| Compound | Space group | System | Theory | Remark | Result |
|---|---|---|---|---|---|
| Rb3MnH5 | I4/mcm | neutral H vacancy (1-fold site), 36-atom cell | hybrid DFT (HSE06) | not the ground state | maximum spin magnetic moment on a single atom 3.825 μB |
| LiScTi2O6 | Pmc21 | neutral Ti-on-Sc antisite, 40-atom cell | r2SCAN+D3(BJ)-ATM | - | net spin magnetic moment per cell 1 μB; maximum spin magnetic moment on a single atom 0.673 μB |